At the r²SCAN level, GeSi5C5Sn (space group P3m1, no. 156) ((0001) in-plane biaxial strain of +1.6%) shows a mean atomic volume of 12.9 A^3/atom.
According to HSE06+D3, Hf3ZrCl8 (space group R3m, no. 160) has a mean atomic volume of 21.1 A^3/atom.
According to GGA-PBEsol, InGaAs2 (space group R-3m, no. 166) has a mean atomic volume of 25.8 A^3/atom.
According to SOGGA, YInSe2 (space group R-3m) has a mean atomic volume of 26.7 A^3/atom.